amorphous In-Ga mixed oxide with a molar In-to-Ga ratio of 3:1, In atom (neighbours O at 2.05, 2.08, 2.11, 2.13 and 2.33 Å; nearest metal Ga at 2.99 Å; 3.94 Å from the defect) at interstitial H (charge +1; as a hydroxyl; nearest metals In at 2.4 Å, In at 2.6 Å, In at 2.6 Å, In at 2.8 Å and In at 2.9 Å) / LAK on r²SCAN geometries (remark: such values missed their lab check, which had only other elements; a learned potential made the glass) / quadrupole coupling constant C_Q of ¹¹⁵In 202 MHz / asymmetry parameter η of the electric field gradient tensor 0.49
amorphous In-Ga-Zn-O (In:Ga:Zn = 2:1:3), Zn atom (bonded to 5 O; 3.04 Å from the defect) at interstitial H (charge -1; as H on metal; nearest metals Zn at 1.7 Å, Zn at 1.7 Å, Zn at 2.6 Å, Zn at 2.7 Å and Zn at 3.0 Å) / r2SCAN (remark: not checked against measurements; a learned potential made the glass; usually not the lowest form at this charge; includes a lasting rearrangement of the glass; without the cell's charged background, about 0.2 eV higher per unit of positive charge; with the core hole its sign may differ) / Zn 1s XPS binding energy shift (initial-state approximation) referenced to the mean of all Zn sites in the defect-free film 0.04 eV / change in the atom's initial-state Zn 1s binding energy on introducing the defect -0.08 eV
AlOF in amorphous form, ligand transfer F* + CCl4 → Cl* + CFCl3, which hands Cl to a top Al atom (originally bonded to 4 F and 2 O), 1.39 nm² cell / HSE06-D3(BJ)//r²SCAN+rVV10 (remark: not checked against measurements; one site of one small amorphous model; the starting site has a lower form) / reactant adsorption energy before reaction (negative means binding) -0.56 eV / net reaction energy including product desorption, relative to the separated reactants 0.01 eV / energy of reaction from the isolated reactants to the adsorbed products, without desorption 0.64 eV
vacant oxygen site near the boundary between (001)-oriented SnO and its amorphous Al2O3 overlayer, 2.7 Å into the amorphous Al2O3 from interface 1, total charge 0, reaction: the O vacancy + H2 → 2 H on its cations / HISS + transition-state theory with a kT/h prefactor (remark: one path at one site in one model; the products have a lower arrangement; not checked against measurements) / log10 of the ZPE-corrected reverse rate constant in s⁻¹ at 125 °C -8.7 / log10 of the ZPE-corrected reverse rate constant in s⁻¹ at 400 °C 0.4
GaP (F-43m) with 6.25% of the Ga atoms replaced by Sn (1.5×10²¹ cm⁻³), periodic array of neutral dopants, at the undoped r2SCAN lattice, no spin-orbit coupling / LAK on r²SCAN geometries (remark: not checked against measurements; the sampled k-points may miss some valleys) / Fermi level position above the CBM 0.282 eV
trigonal Ni2Al3 (P-3m1), interstitial O (O_i), having pushed one Ni off its site / r2SCAN (remark: not checked against measurements; a lower pair with a displaced host atom isn't counted) / relative formation energy of O (most stable site = 0) under extreme Ni-rich conditions, at which a native defect forms at no energy cost 0.00 eV / relative formation energy of O (most stable site = 0) under extreme Al-rich conditions, at which a native defect forms at no energy cost 0.74 eV / formation energy relative to the most stable O site, at the midpoint of the chemical potential range 0.25 eV
hydroxylated m-HfO2(-111) with 2.3 terminal and 2.3 bridging OH groups per nm², band of the antisymmetric Hf-O stretch of O bonded to four Hf (mixed with the symmetric Hf-O stretch of OH bonded to two Hf; Hf-O stretch of O bonded to C and Hf; one mode per cell) at the reacting site after the step O-H* + Hf(OMe)4 → O-Hf(OMe)3* + MeOH, 1.3 nm² cell / rev-vdW-DF2 (remark: the product may have lower forms) / average length of the stretching bonds 2.156 Å
AlN(10-10) with every top-layer Al capped by one NH2 group and every top-layer N capped by one H, recoil ejection of NH2 from the surface, kick along the outward normal to the group NH2 as a whole, which has 1 N-Al bond to the surface and whose N lies 0.77 Å below the highest atom, 0.93 nm² cell at 0 K / r²SCAN+rVV10 on r²SCAN geometries (remark: not checked against measurements) / energy cost of removing a neutral NH2 group with both fragment and surface held rigid 4.79 eV
amorphous Ga-Zn mixed oxide with a molar Ga-to-Zn ratio of 1:2, O atom (bonded to 2 Ga and 1 Zn at 1.86 to 2.03 Å), defect-free, quenched sample 6 / HSE06 on r²SCAN geometries (remark: such values missed their lab check; a learned potential made the glass) / NQCC C_Q for ¹⁷O 5.91 MHz
Si–C bond cleavage in the SiC or SiCO cluster model SiF3-CH2Si(OH)3 by HF2⁻ in aqueous solution, 3 further explicit waters, etchant at 1 mol/L, associative path / r²SCAN-D4/SMD//B3LYP-D4 (remark: this method missed its lab check) / ΔG‡(25 °C, largest rise from reactants or any earlier minimum) 92.9 kJ/mol / log10 of the Eyring rate constant per bond (s⁻¹) at 25 °C and 1 M etchant -3.5
α-quartz SiO2(10-10) with 7.6 vicinal silanols per nm², etch step (*O)3Si(OH) + HF(g) + NH3(g) → (*O)3SiF + H2O(g) + NH3(g) (HF replacing OH, with NH3 as the proton's relay), 1.31 nm² cell / RPBE//r²SCAN+rVV10 (remark: r2SCAN+rVV10 missed its lab check on barriers; a higher saddle may lie on the way; a proton is already shared or passed in the adsorbed state; the saddle covers only a later part of the step) / ΔE‡ relative to the adsorbed reactants 1.54 eV / maximum energy increase from any state to any later state along the reaction path, counting desorption 1.54 eV
wurtzite BeO (P63mc), B on O's site, charge -3, no free-carrier scattering, 1e20 defects/cm³, averaged over directions / PBEsol (partly with r²SCAN force constants) + T-matrix and Boltzmann transport (remark: the same calculation in r2SCAN missed its lab check on dopants that give free carriers; the defect's scattering is probably a little low) / κL (300 K, boundary MFP 20 nm) 35.8 W/(m·K) / κL (300 K, boundary MFP 100 nm) 67.2 W/(m·K) / κL (300 K, boundary MFP 1000 nm) 107 W/(m·K)
monoclinic gallia, Li-for-Ga substitution neighboring a vacancy on the O sublattice (Li_Ga–V_O), on the O site with 3 Ga neighbours at a mean 1.91 Å and the Ga site with 6 O neighbours at a mean 2.00 Å, net spin 1 μB at charge -1 and 0 μB at charge -2, in a metastable form at charge -2 / HSE06 (remark: one charge is never the lowest (negative U); the host also self-traps holes; such barriers missed their lab check, and real ones can be far lower) / hole capture barrier from Marcus theory (initial charge state -2) 0.59 eV
amorphous In-Ga-Zn-O (In:Ga:Zn = 5:1:6), Zn atom (bonded to 3 O; to 4 O without the defect; 2.69 Å from the defect) at an O vacancy (charge 0; the missing O was bonded to 2 In and 2 Zn; nearest metals In at 1.7 Å, Zn at 1.7 Å, In at 2.4 Å, Zn at 2.7 Å and Zn at 3.1 Å) / LAK on r²SCAN geometries (remark: such values missed their lab check; a learned potential made the glass) / C_Q(⁶⁷Zn) 47.2 MHz
adlayer of atomic P on Al/Cu-terminated θ-CuAl2(101), 1.41 nm² cell / rev-vdW-DF2 / work function at a coverage of 0.7 per nm² 4.58 eV / adsorbate Bader charge, averaged over the adlayer, at 0.7 adsorbates/nm² -1.77 e / work function at a coverage of 2.1 per nm² 4.53 eV / adsorbate Bader charge, averaged over the adlayer, at 2.1 adsorbates/nm² -1.75 e / work function at a coverage of 4.3 per nm² 4.48 eV / adsorbate Bader charge, averaged over the adlayer, at 4.3 adsorbates/nm² -1.72 e
the reaction NiCp2(g) + CH3CH(CH3)OH(g) → Ni(s) + 2 CpH(g) + CH3C(CH3)O(g) / CCSD(T) with measured sublimation enthalpies / reaction enthalpy ΔH at T = 298 K 0.50 eV
gas-phase oxidative addition NbHCp2 + HI → NbH2Cp2I / ωB97X-D3(BJ) / ΔS_rxn at 298 K and 1 bar -177.3 J/(mol K) / zero-point energy difference (products minus reactants) 20.3 kJ/mol
amorphous In-Ga oxide (In:Ga = 1:5), Ga atom (bonded to 4 O at 1.79 to 1.91 Å) (the higher in coupling of 2 such), defect-free, quenched sample 4 / HSE06 on r²SCAN geometries (remark: such values missed their lab check; a learned potential made the glass) / C_Q(⁷¹Ga) 29.1 MHz
first transition state in the aqueous cleavage of the Si-Si bond of Si(OH)3-SiH2CH3 (a cluster model of carbon-doped silicon) by water, 3 further explicit waters, in pure water, associative path; at this point: Si-O forms and 3 H transfers / B3LYP-D4/C-PCM / interatomic distance r(Si-Si) for the bond to the departing group 2.456 Å / magnitude of the imaginary vibrational frequency 546 1/cm / Si···O distance for the bond being formed 1.792 Å / angle between the forming bond and the leaving-group bond 88 °
rutile GeO2 (P42/mnm), Cr on Ge's site, charge +1, spin 1/2, about D2h symmetry, nucleus: Ge with 6 O at 1.86 to 1.90 Å, 2.89 Å from the atom with the most spin, mean of 2 alike / PBEsol on HSE06 geometries / e²qQ/h of ⁷³Ge 13.4 MHz / atomic spin population (Voronoi partitioning) 0.014 electrons
bare Mo(110), surface Mo atom (bonded to 10 Mo, and to Ge of the adsorbate; level with the adsorbate-free surface's top heavy atom) beside reacted GeCl4 (split into Ge (on Mo) and 4 × Cl (on Mo)), coverage 0.89 per nm² / PBEsol ΔSCF on r²SCAN+rVV10 geometries (remark: its lab check passed, but had no case like this; other products may be lower) / BE(Mo 3d5/2) relative to the Fermi edge with single-line experimental calibration 227.62 eV / Mo 3d5/2 chemical shift referenced to the substrate's own Mo 3d5/2 line -0.28 eV
short-circuited capacitor of tetragonal P4mm PbZr0.5Ti0.5O3(001) with TiC(001) electrodes, 17 cation planes thick, ending in (Zr,Ti)O2, ordered alloy, rock-salt TiC strained to fit the film, abrupt single-domain model / RPBE on r²SCAN+rVV10 geometries (remark: not checked against measurements; the electrode is strained by up to 7.7%; carriers spilled into the film in r2SCAN+rVV10, so barriers and fields reflect a pinned band edge, not the interface) / out-of-plane E-field in the film (negative if depolarizing) -3.4 MV/cm
Co(EtCp)2 adsorbed on Si-terminated CoSi2(111) precovered with 8.1 H per nm², 1.49 nm² cell / rev-vdW-DF2 (remark: the layer has a lower arrangement that the search missed) / adsorbate net charge from Bader charge analysis -0.39 e / ΔΦ_ads -0.47 eV / highest-frequency harmonic mode of the adsorbate 3147 1/cm
ZrN (Fm-3m), randomly placed F atoms on N sites, 12.0 per 100 lattice sites, or 24% of the N sites, atoms at rest, averaged over directions / r²SCAN + Kubo-Greenwood on PBEsol geometries (remark: many defects may have changed form on relaxing) / residual resistivity ρ0 126 μΩ cm / concentration-normalised residual resistivity of the defects 10 μΩ cm per % of sites
isolated Cr adatom on Pt(111) at an A step (square microfacet) / PBEsol (remark: the same calculation in r2SCAN+rVV10 missed its lab check on barriers) / upper-terrace diffusion barrier (hopping) 0.157 eV / hopping activation energy along the base of the step 0.735 eV / E_hop for descent over the step (from the upper edge) 0.463 eV / ΔEES for the hopping mechanism, ETS(descent) − ETS(terrace) 0.288 eV / step-descent barrier by exchange, from the upper step edge 0.212 eV / Ehrlich–Schwöbel barrier via atomic exchange (saddle-point energy at the step minus that on the terrace) 0.038 eV
amorphous In-Ga-Zn-O (In:Ga:Zn = 2:1:1), Zn atom (bonded to 4 O; 3.65 Å from the defect) at an O vacancy (charge 0; the missing O was bonded to 2 In, 1 Ga and 1 Zn; nearest metals Ga at 2.2 Å, Zn at 2.2 Å, In at 2.3 Å, In at 2.6 Å and In at 3.0 Å) / r2SCAN (remark: such values missed their lab check; a learned potential made the glass; includes a lasting rearrangement of the glass) / C_Q(⁶⁷Zn) 26.2 MHz / asymmetry parameter η of the electric field gradient tensor 0.46
cubic ScAl (Pm-3m), K diffusion via vacancies, on Al's site, paired with a vacancy of Al / optB86b-vdW on r²SCAN geometries (remark: not checked against measurements) / solute–vacancy binding energy (positive = attractive) 0.45 eV
the reaction CF4* → CF3* + F* on Rh(100) / harmonic transition-state theory on RPBE//rev-vdW-DF2 (remark: the program warned about an electronic state) / decadic logarithm of the forward rate coefficient in s⁻¹ at 200 °C -5.8 / decadic logarithm of the forward rate coefficient in s⁻¹ at 300 °C -2.4 / decadic logarithm of the forward rate coefficient in s⁻¹ at 400 °C 0.0 / log10(k_rev/s⁻¹) at 300 °C, per site at unit coverages -2.1 / log10 of the reaction probability per gas-surface collision at 300 °C -17.9
reaction ScCp2Cl* + SiH3* → ScCp2* + SiH3Cl* on Sc/Si-terminated ScSi(010) (axes c < a < b) / rev-vdW-DF2 (remark: this method puts whole depositions too far uphill) / reaction energy with each species adsorbed separately 1.43 eV
gaseous Ni(C2H5)Cl2I / ωB97M-V//ωB97X-D3(BJ) (remark: spin-contaminated; a ground state's spin is unsure; a species has a lower, rearranged form) / singlet–triplet gap (ES − ET) 3.9 kJ/mol
zinc-blende ZnS (F-43m), B on S's site / r2SCAN (remark: the spin is unsure; this charge state isn't settled) / μ_B in the PAW sphere at defect charge state q = -2 0.25 Bohr magnetons
short-circuited metal-insulator-metal stack (metal: Pd(111), insulator: wurtzite Zn0.67Mg0.33O(0001)), 8 cation planes thick, ordered alloy with zigzag chains of the rarer cation, fcc Pd strained to fit the film, abrupt single-domain model / spin-polarized r²SCAN+rVV10 on geometries relaxed without spin (remark: the same calculation in r2SCAN+rVV10 missed its lab check; sensitive to spin; includes any change in the interface's bonding) / change in the interfacial barrier EC − EF on ferroelectric switching (P away from minus toward the electrode) -0.08 eV